Calculations on a surface Hf atom (bonded to 6 O, and to F of the adsorbate; 3.3 Å below the adsorbate-free surface's top heavy atom; one of 2 alike) beside intact adsorbed TaF5 on amorphous HfO$_2$ surface with OH at an areal density of 6.7 nm⁻² (adsorbed at a surface density of 0.84 × 10¹⁴ per cm²) with PBEsol ΔSCF on r2SCAN+rVV10 geometries (remark: its lab check passed, but had no case like this; one small patch, and a learned potential made the glass; its calibration, in a metal, may not carry over; less sure for a transition metal in a compound) yield a Hf 4f7/2 binding energy (referenced to the vacuum level of the adsorbate-free surface, calibrated to one measured line) of 20.42 eV.

Calculations on a Hf atom (in a molecule with no bond to the surface; bonded to 4 N) of intact adsorbed Hf(NEt2)4 on silylated SiO$_2$ (α-cristobalite, (101) face) with 2.4 –OSi(CH₃)₃ and 2.4 residual OH per nm² (adsorbed at a surface density of 0.61 × 10¹⁴ per cm²) with r2SCAN ΔSCF on r2SCAN+rVV10 geometries (remark: its lab check passed, but had no case like this; one of several forms of this termination; its calibration, in a metal, may not carry over; less sure for a transition metal in a compound) yield a Hf 4f7/2 binding energy (referenced to the vacuum level of the adsorbate-free surface, calibrated to one measured line) of 19.45 eV.

Calculations on a Hf atom (bonded to 4 N, and to N of the surface) of intact adsorbed Hf(NMe2)4 on clean β-Si$_3$N$_4$(10$\bar{1}$0) slab (adsorbed at a surface density of 0.76 × 10¹⁴ per cm²) with HSE06 ΔSCF on r2SCAN+rVV10 geometries (remark: its lab check passed, but had no case like this; its calibration, in a metal, may not carry over; at best metastable, as a reacted form is lower; a bond of the surface opens; less sure, as electrons probably drifted into a level that the hole pulls down; less sure for a transition metal in a compound) yield a Hf 4f7/2 binding energy (referenced to the vacuum level of the adsorbate-free surface, calibrated to one measured line) of 22.71 eV.